First-principles data

| Crystal | Space group | Method | Remark | Result |
|---|---|---|---|---|
| monoclinic calcium copper ruthenium oxide Ca2CuRuO6 | P21/c, no. 14 | DFT (r2SCAN) | - | mean spins with what they induce (Cu) 1.47 μB; mean spins with what they induce (Ru) 2.45 μB |
| Ca2ScIrO6 | C2/m | DFT (r2SCAN) | - | mean spins with what they induce (Ir) 1.99 μB |
| monoclinic potassium manganese vanadium bromide KMnVBr6 | C2/c, no. 15 | r²SCAN+U+rVV10 | - | mean spins with what they induce (Mn) 5 μB; mean spins with what they induce (V) 2 μB |
| tetragonal Ta-Co-Au compound TaCo2Au | P4/mmm, no. 123 | DFT (r2SCAN) | With all its spins parallel, the crystal lies 74 meV per spin above this order in r2SCAN, which is far less than in the model. So its spins don't follow the model, and none of these values can be relied on | mean spins with what they induce (Co) 0.98 μB |
| tetragonal yttrium scandium antimonide YScSb | P4/nmm, no. 129 | DFT (r2SCAN) | - | mean spins with what they induce (Sc) 0.35 μB |
| rhombohedral Y-Sc compound Y3Sc2 | R-3m, no. 166 | DFT (r2SCAN) | - | mean spins with what they induce (Sc) 1.12 μB |
| CsGdCoO3 | Cmcm | DFT (r2SCAN) | - | mean spins with what they induce (Gd) 6.97 μB; mean spins with what they induce (Co) 2.97 μB |
| monoclinic AgMoO8S2 | C2/m, no. 12 | r²SCAN+U | - | mean spins with what they induce (Mo) 3 μB |
| hexagonal Ti-Ni-Al compound Ti2NiAl3 | P63/mmc, no. 194 | DFT (r2SCAN) | - | mean spins with what they induce (Ti) 1.27 μB |
| LaFe2Al9 | P6/mmm | DFT (r2SCAN) | With all its spins parallel, the crystal lies 15 meV per spin above this order in r2SCAN, which is far less than in the model. So its spins don't follow the model, and none of these values can be relied on | mean spins with what they induce (Fe) 0.54 μB |
| tetragonal lanthanum rhodium iridium antimonide La2Rh3IrSb4 | P-4m2, no. 115 | DFT (r2SCAN) | - | mean spins with what they induce (Ir) 0.32 μB |
| cubic rubidium sodium manganese bromide Rb2NaMnBr6 | Fm-3m, no. 225 | DFT (r2SCAN) | - | mean spins with what they induce (Mn) 3.99 μB |